Formula; Symmetry; System; Theory; Seebeck coefficient at 600 K (doping 1e+18 per cm³) [μV/K]; Seebeck coefficient at 600 K (doping 1e+19 per cm³) [μV/K]; Seebeck coefficient at 600 K (doping 1e+20 per cm³) [μV/K]; Seebeck coefficient at 600 K (doping 1e+21 per cm³) [μV/K]
orthorhombic Sr2BN2F; Pnma; p-type conduction; r2SCAN with spin–orbit coupling; 632; 434; 240; 77